Simulation summary

compound & case & method & remark & result \\
\hline
two-layer PtSSe on PtSe2 heterostructure in the AbC AcB stacking, with Se-Pt-S sequence from the bottom in the top layer & sites lettered from the bottom, anions in capitals, strained to a common lattice & rev-vdW-DF2 & not checked against measurements & valence band maximum with respect to the top-surface vacuum level -6.013 eV; conduction band minimum relative to the top vacuum level -5.322 eV \\
a bilayer of GaSe-type GaInS2 (S-In-Ga-S from the bottom) on GaSe in AbbA BccB stacking & sites lettered from the bottom, anions in capitals, strained to a common lattice & r2SCAN+rVV10 & not checked against measurements & VBM relative to the vacuum level above (at 0.17 of the way from Γ to K) -5.634 eV; contribution of layer 1 from the bottom to the valence band maximum 83 %; contribution of layer 2 from the bottom to the valence band maximum 17 %; CBM at Γ vs. vacuum (top surface) -4.077 eV; layer 1 character of the conduction-band minimum (bottom layer = 1) 6 %; layer 2 character of the conduction-band minimum (bottom layer = 1) 94 % \\
PtSSe monolayer on a GaS monolayer in AbbA BcA stacking, with PtSSe ordered S-Pt-Se from the bottom & sites lettered from the bottom, anions in capitals, strained to a common lattice & rev-vdW-DF2 & not checked against measurements & valence band maximum with respect to the top-surface vacuum level -5.427 eV; conduction band minimum relative to the top vacuum level -4.281 eV \\
one-layer CuSbP2Se6 sheet adopting the CuInP2S6 structure & relaxed from a polar start, dipole pointing up & r2SCAN+rVV10 & not checked against measurements; another form is lower than the polar one & top of the valence band at 0.57 of the distance from Γ to M referred to the vacuum level above -5.444 eV; CBM at Γ vs. vacuum (top surface) -3.949 eV \\
antiparallel bilayer of GaSe-type AlSe on SnS2 in AbC AccA stacking & sites lettered from the bottom, anions in capitals, strained to a common lattice & HSE06 on r2SCAN+rVV10 geometries & not checked against measurements & VBM relative to the vacuum level above (at 0.33 of the way from Γ to K) -6.350 eV; contribution of layer 1 from the bottom to the valence band maximum 6 %; contribution of layer 2 from the bottom to the valence band maximum 94 %; M-valley conduction band edge E_c relative to the vacuum level on the upper side -4.951 eV; layer 1 character of the conduction-band minimum (bottom layer = 1) 98 %; layer 2 character of the conduction-band minimum (bottom layer = 1) 2 % \\
GaSe/SnSSe van der Waals heterostructure with GaSe below and SnSSe above, AbbA CbA stacked, SnSSe sequence S-Sn-Se from the bottom & sites lettered from the bottom, anions in capitals, strained to a common lattice & r2SCAN+rVV10 & not checked against measurements & VBM relative to the vacuum level above (at 0.21 of the way from Γ to K) -5.755 eV; contribution of layer 1 from the bottom to the valence band maximum 91 %; contribution of layer 2 from the bottom to the valence band maximum 9 %; M-valley conduction band edge E_c relative to the vacuum level on the upper side -5.082 eV; layer 1 character of the conduction-band minimum (bottom layer = 1) 3 %; layer 2 character of the conduction-band minimum (bottom layer = 1) 97 % \\
two-layer ZrSSe on SnSe2 heterostructure in the AbC AcB stacking, with S-Zr-Se sequence from the bottom in the top layer & sites lettered from the bottom, anions in capitals, strained to a common lattice & HSE06 on r2SCAN+rVV10 geometries & not checked against measurements & top of the valence band at 0.24 of the distance from Γ to M referred to the vacuum level above -6.516 eV; contribution of layer 1 from the bottom to the valence band maximum 99 %; contribution of layer 2 from the bottom to the valence band maximum 1 %; M-valley conduction band edge E_c relative to the vacuum level on the upper side -5.152 eV; layer 1 character of the conduction-band minimum (bottom layer = 1) 65 %; layer 2 character of the conduction-band minimum (bottom layer = 1) 35 % \\
bilayer of GaSe-type GaInS2 (S-Ga-In-S from the bottom) on SnSe2 in AbC AccA stacking & sites lettered from the bottom, anions in capitals, strained to a common lattice & HSE06 on r2SCAN+rVV10 geometries & not checked against measurements & top of the valence band at 0.22 of the distance from Γ to M referred to the vacuum level above -6.746 eV; contribution of layer 1 from the bottom to the valence band maximum 100 %; contribution of layer 2 from the bottom to the valence band maximum 0.00 %; M-valley conduction band edge E_c relative to the vacuum level on the upper side -5.336 eV; layer 1 character of the conduction-band minimum (bottom layer = 1) 97 %; layer 2 character of the conduction-band minimum (bottom layer = 1) 3 % \\
bilayer of H-MoSTe (S-Mo-Te from the bottom) in AbA CaC stacking & sites lettered from the bottom, anions in capitals & rev-vdW-DF2 with spin-orbit coupling & not checked against measurements; rough, as the gap is nearly or fully closed & VBM relative to the vacuum level above (at 0.03 of the way from Γ to K) -3.531 eV; contribution of layer 1 from the bottom to the valence band maximum 97 %; contribution of layer 2 from the bottom to the valence band maximum 3 %; E_CBM at wave vector 0.56 × ΓK w.r.t. the vacuum above the top surface -3.530 eV; layer 1 character of the conduction-band minimum (bottom layer = 1) 4 %; layer 2 character of the conduction-band minimum (bottom layer = 1) 96 % \\
bilayer of α-In2Se3-type Al2Se3 (fourfold side down) in AbBcA BaAcB stacking & sites lettered from the bottom, anions in capitals & HSE06 on r2SCAN+rVV10 geometries & not checked against measurements & top of the valence band at 0.24 of the distance from Γ to M referred to the vacuum level above -7.111 eV; contribution of layer 1 from the bottom to the valence band maximum 0.00 %; contribution of layer 2 from the bottom to the valence band maximum 100 %; M-valley conduction band edge E_c relative to the vacuum level on the upper side -6.661 eV; layer 1 character of the conduction-band minimum (bottom layer = 1) 99 %; layer 2 character of the conduction-band minimum (bottom layer = 1) 1 % \\
two-layer SnSSe on SnS2 heterostructure in the AbC BaC stacking, with Se-Sn-S sequence from the bottom in the top layer & sites lettered from the bottom, anions in capitals, strained to a common lattice & LDA & not checked against measurements & valence band maximum with respect to the top-surface vacuum level -6.304 eV; conduction band minimum relative to the top vacuum level -5.721 eV \\
SnS-type monolayer of Pb2SeTe (Pb and Se above, Pb and Te below) & relaxed from a polar start & PBEsol & not checked against measurements & valence band maximum with respect to the top-surface vacuum level -4.345 eV; conduction band minimum relative to the top vacuum level -3.420 eV \\
SnSSe-on-PtSe2 bilayer, AbC AbC stacked, with the SnSSe layer ordered Se-Sn-S upward & sites lettered from the bottom, anions in capitals, strained to a common lattice & HSE06 on r2SCAN+rVV10 geometries & not checked against measurements & VBM relative to the vacuum level above (at 0.33 of the way from Γ to K) -6.288 eV; contribution of layer 1 from the bottom to the valence band maximum 86 %; contribution of layer 2 from the bottom to the valence band maximum 14 %; M-valley conduction band edge E_c relative to the vacuum level on the upper side -5.151 eV; layer 1 character of the conduction-band minimum (bottom layer = 1) 6 %; layer 2 character of the conduction-band minimum (bottom layer = 1) 94 % \\
ML SiSe (structure type: SnS) & relaxed from a polar start & PBEsol & not checked against measurements; another form is lower than the polar one & valence band maximum with respect to the top-surface vacuum level -3.895 eV; conduction band minimum relative to the top vacuum level -3.549 eV \\
MoS2 6-layer with stacking sequence AbA/BcB/CaC/BcB/CaC/AbA & sites lettered from the bottom, anions in capitals & optB86b-vdW & not checked against measurements & valence band maximum with respect to the top-surface vacuum level -5.568 eV; conduction band minimum relative to the top vacuum level -4.621 eV \\
bilayer of boron phosphide on WSSe (S-W-Se from the bottom) in AbA Bc stacking & sites lettered from the bottom, anions in capitals, strained to a common lattice & LDA & not checked against measurements & valence band maximum with respect to the top-surface vacuum level -5.333 eV; conduction band minimum relative to the top vacuum level -4.555 eV \\
bilayer of BiTeI (Te-Bi-I from the bottom) in AbC BcA stacking & sites lettered from the bottom, anions in capitals & r2SCAN+rVV10 & not checked against measurements & VBM relative to the vacuum level above (at 0.24 of the way from Γ to K) -6.147 eV; contribution of layer 1 from the bottom to the valence band maximum 6 %; contribution of layer 2 from the bottom to the valence band maximum 94 %; CBM at Γ vs. vacuum (top surface) -4.685 eV; layer 1 character of the conduction-band minimum (bottom layer = 1) 90 %; layer 2 character of the conduction-band minimum (bottom layer = 1) 10 % \\
a parallel bilayer of GaS in AbbA BccB stacking & under a vertical pressure of 4 GPa, sites lettered from the bottom, anions in capitals & LDA & not checked against measurements & valence band maximum with respect to the top-surface vacuum level -5.821 eV; conduction band minimum relative to the top vacuum level -4.168 eV \\
bilayer of GaSe-type Ga2SSe (Se-Ga-Ga-S from the bottom) on GaS in AbbA CbbC stacking & sites lettered from the bottom, anions in capitals, strained to a common lattice & rev-vdW-DF2 & not checked against measurements & valence band maximum with respect to the top-surface vacuum level -6.179 eV; conduction band minimum relative to the top vacuum level -4.457 eV \\
bilayer of GaSe-type Ga2SSe (Se-Ga-Ga-S from the bottom) on GaSe in AbbA BccB stacking & sites lettered from the bottom, anions in capitals, strained to a common lattice & r2SCAN+rVV10 & not checked against measurements & VBM relative to the vacuum level above (at 0.17 of the way from Γ to K) -6.024 eV; contribution of layer 1 from the bottom to the valence band maximum 46 %; contribution of layer 2 from the bottom to the valence band maximum 54 %; CBM at Γ vs. vacuum (top surface) -3.892 eV; layer 1 character of the conduction-band minimum (bottom layer = 1) 22 %; layer 2 character of the conduction-band minimum (bottom layer = 1) 78 % \\
a stack of α-In2Se3 (fourfold side up), α-In2Se3 (fourfold side down) and α-In2Se3 (fourfold side down) (bottom to top) in AcBbA CaAbC BcCaB stacking & sites lettered from the bottom, anions in capitals & optB86b-vdW & not checked against measurements; rough, as the gap is nearly or fully closed & valence band maximum with respect to the top-surface vacuum level -6.442 eV; conduction band minimum relative to the top vacuum level -6.519 eV \\
an antiparallel bilayer of CdCl2 in AbC AcB stacking & sites lettered from the bottom, anions in capitals & r2SCAN+rVV10 & not checked against measurements & Γ-point valence band edge referenced to the upper vacuum level -8.333 eV; contribution of layer 1 from the bottom to the valence band maximum 39 %; contribution of layer 2 from the bottom to the valence band maximum 61 %; CBM at Γ vs. vacuum (top surface) -3.885 eV; layer 1 character of the conduction-band minimum (bottom layer = 1) 52 %; layer 2 character of the conduction-band minimum (bottom layer = 1) 48 % \\
a bilayer of SnSSe (Se-Sn-S from the bottom) on SnSe2 in AbC AbC stacking & sites lettered from the bottom, anions in capitals, strained to a common lattice & rev-vdW-DF2 & not checked against measurements & valence band maximum with respect to the top-surface vacuum level -6.382 eV; conduction band minimum relative to the top vacuum level -5.796 eV \\
PtSSe-on-HfS2 bilayer, AbC AbC stacked, with the PtSSe layer ordered Se-Pt-S upward & sites lettered from the bottom, anions in capitals, strained to a common lattice & r2SCAN+rVV10 & not checked against measurements & VBM relative to the vacuum level above (at 0.41 of the way from Γ to K) -6.664 eV; contribution of layer 1 from the bottom to the valence band maximum 2 %; contribution of layer 2 from the bottom to the valence band maximum 98 %; M-valley conduction band edge E_c relative to the vacuum level on the upper side -5.883 eV; layer 1 character of the conduction-band minimum (bottom layer = 1) 99 %; layer 2 character of the conduction-band minimum (bottom layer = 1) 1 % \\